Calculated properties

compound	case	theory	remark	bond length Cl-Al [Å]	height above the adsorbate-free surface's top heavy atom [Å]
(100)-oriented Si0.5Ge0.5 with a bare surface (tilted dimers, p(2×2) superstructure)	Cl atom (bonded to Al; one of 2 alike) of intact adsorbed AlCl3, coverage 0.82 per nm²	r2SCAN+rVV10	one random arrangement of the alloy	2.09	3.5